First-principles data

[r²SCAN] AmN (americium nitride) (Fm3̄m, cubic): ρ_calc = 13.64 g/cc, energy relative to competing phases = -167 meV atom⁻¹, crystal binding energy relative to isolated atoms = 4.84 eV atom⁻¹, total DOS at the Fermi energy = 1.02 per eV per atom; vs measured: density = 13620 kg/m³ (298 K)
[r²SCAN] BaTi₁₅C₁₂O₆ (C2/m, monoclinic): E_surf for the lowest-energy termination of the most easily formed face = 0.24 J/m2
[r²SCAN] ZrSiSb (Pnma): modulus of rigidity (G) = 73 GPa, modulus of elasticity = 178 GPa
[vdW-DF3-opt2] MgMoS₄ (magnesium molybdenum sulfide) (C2/m, monoclinic): ρ_calc = 2.95 g/cc, energy relative to competing phases = 310 meV atom⁻¹
[HSE] pyrite-type MgSe₂ (Pa3̄, cubic): calculated smallest direct gap = 2.86 eV
[r²SCAN] LuScAs2 (P63mc): average volume per atom = 22.0 A^3/atom
[r²SCAN] Y2Ni2O7 (P-1): O vacancy formation energy E_vac at the surface = 0.60 eV
[r²SCAN] YHfSn (P4/nmm) (remark: the magnetic order is undecided): magnetization M = 0.02 μB/atom
[r²SCAN] Ba₃Ge₄Se (I4/mcm, tetragonal), neutral selenium vacancy: vacancy-induced change in total magnetic moment = 0.91 μ_B
[r²SCAN] K3Zn3As2P (Cmcm): heat of formation = -0.60 eV atom⁻¹
[r2SCAN+U] Mg₄VO₅ (magnesium vanadium oxide) (I4/m, tetragonal): heat of formation = -2.85 eV atom⁻¹
[r2SCAN+rVV10] TlBa₂AgTe₃ (thallium barium silver telluride) (Cmce, orthorhombic): calculated smallest direct gap = 1.32 eV
[r²SCAN] Sm3Ru2Ge4 (C2/m), (001) surface: surface energy σ = 1.23 J/m2
[r²SCAN] NaCaCuSi (sodium calcium copper silicide) (Pmn2₁, orthorhombic), (100) facet: surface energy σ = 0.38 J/m2
[r2SCAN+U] Mn₈Sb₁₅O₂₉(AsO₄) (Pm, monoclinic): average volume per atom = 16.2 A^3/atom
[r2SCAN+rVV10] Ag₃InF₆ (silver indium fluoride) (P3̄1c, trigonal) (remark: or more): highest hole effective mass in any crystal direction = 50 m0
[HSE] LiMg4CoF12 (P21212): calculated electronic band gap = 3.98 eV
[r²SCAN] Li₂Ca₂MgSn₂Te₆ (R3m, rhombohedral): modulus of rigidity (G) = 23 GPa, modulus of elasticity = 59 GPa
[r2SCAN+rVV10] Cd2ZnGaSbTe3 (Pmn21): ρ_calc = 5.73 g/cc, energy relative to competing phases = 25 meV atom⁻¹, crystal binding energy relative to isolated atoms = 2.63 eV atom⁻¹
[r²SCAN] Ta₄C₅ (tantalum carbide) (I4/m, tetragonal), (130) facet: E_vac − EF = 4.63 eV
[r²SCAN] CuBO₂ (102) surface (I4̄2d, tetragonal): surface energy σ = 0.42 J/m2
[r2SCAN+U] Ca₅Mn₂O₈ (calcium manganese oxide) (Immm, orthorhombic): calculated electronic band gap = 1.46 eV
[HSE06, as a correction to r2SCAN+rVV10] NaLi₅MgTe₄ (sodium lithium magnesium telluride) (P2₁/m, monoclinic), (001) facet: HSE06 ionisation potential (IP) = 4.55 eV, electron affinity (EA) from the HSE06 hybrid functional = 1.38 eV
[r2SCAN+rVV10] Sr2InSb2F (P42/mcm), (101) surface: surface energy σ = 0.57 J/m2
[r²SCAN] intermetallic CoNi₇ (Fm3̄m, cubic): maximum local moment m_max = 1.96 μ_B, saturation magnetisation μ_0M_s = 0.95 T, modulus of the electron spin polarization P(EF) = 72 %, E(lowest non-FM order) − E(FM) = 38 meV per magnetic atom
[r²SCAN] Mg₃Co₆IrZnP₆ (R3̄m, rhombohedral): bulk elastic modulus = 187 GPa
[r²SCAN] Rh₄Ti₆N₅ (rhodium titanium nitride) (P3̄m1, trigonal), no spin: heat of formation = -1.33 eV atom⁻¹
[r²SCAN] La₂NiSi (lanthanum nickel silicide) (Pmmn, orthorhombic): modulus of rigidity (G) = 26 GPa, modulus of elasticity = 68 GPa
[r2SCAN+rVV10] GeSi₅C₆ (P3m1, trigonal): average volume per atom = 10.6 A^3/atom
[r2SCAN+rVV10] YAl₃C₃ (yttrium aluminum carbide) (Pnma, orthorhombic), (100) facet (remark: may be polar): surface energy σ = 2.17 J/m2
[r²SCAN] LaPrSn6 (Amm2): average volume per atom = 29.1 A^3/atom
[r²SCAN] monoclinic Cu₂SiS₃: heat of formation = -0.55 eV atom⁻¹